At the PET-MAD-S 1.6+D3(BJ) (machine-learned potential) level, Cs4CuBr3 (Cmmm) shows an isotropic shear modulus μ (Hill approximation) of 5.21 GPa, a VRH Young's modulus of 13.44 GPa, a maximum zone-centre vibrational frequency of the computational cell of 80.15 cm^-1, a polycrystalline Poisson's ratio ν (Hill average) of 0.289, a polycrystalline longitudinal sound velocity of 2.192 km/s and a transverse wave speed c_T in a polycrystalline solid of 1.195 km/s.
According to MACE-MPA-0 (machine-learned potential), SrV2O6 (C2/m) (remark: without LO-TO splitting) has a highest optical phonon frequency at Γ of 972 cm^-1.
At the SevenNet-0 (machine-learned potential) level, WAl (P4/mmm) (on the lattice of TiAl) (remark: without LO-TO splitting) shows a highest optical phonon frequency at Γ of 252 cm^-1.
According to HSE06, PbCd2ZnSe4 (Pm) has a shortest Zn nearest-neighbour distance of 2.451 Å and a distance from zinc to the furthest atom in its first coordination sphere of 2.580 Å.